DFT results

WTaAl$_{4}$ [#74]
functional: MACE-MPA-0 (machine-learned potential)
volume: 15.5 Å³/atom

wurtzite BP [P63mc], +1% biaxial strain in the (0001) plane
functional: LDA
electron effective mass: 0.33 m_e
experiment: unstrained BP (zincblende, F-43m): electron mass 0.67 m_e (300 K)